DFT results

r2SCAN meta-GGA gives Hf3Ga3Al4Tl2 in F222 an average distance from Tl to its 12 nearest neighbors of 2.987 Å.